{"formula": "amorphous Si3N4 with 4.3×10¹⁴ cm⁻² NH2 and 4.3×10¹⁴ cm⁻² NH", "case": "reaction C6H5S* + H2 → PhSH + H* at a full inhibitor layer of benzenethiol (bound by PhSH + NH2* → C6H5S* + NH3; 3.4 per nm²), lateral cell area 1.16 nm², under 10 Pa of gas", "xc": "transition-state theory on r2SCAN+rVV10", "remark": "this method missed its lab check on layers' densities and losses; its edge-sharing tetrahedra may be unusually reactive; one patch of a glass that a learned potential made; the slab has a lower form", "log10[k_des(product) (s⁻¹)] at 250 °C": 10.6, "log10 γ (γ = reaction probability per collision) at 250 °C": -23.2}
{"formula": "a-SiO2 (4.1 OH/nm²)", "case": "reaction O-H* + SiH3Me → O-SiH2Me* + H2 (SiH3Me = methylsilane), lateral cell area 1.45 nm², under 10 Pa of gas", "xc": "transition-state theory on HSE06-D3(BJ)//r2SCAN+rVV10", "remark": "not checked against measurements; one patch of a glass that a learned potential made; the slab has a lower form", "log10[k_des(product) (s⁻¹)] at 250 °C": 12.1}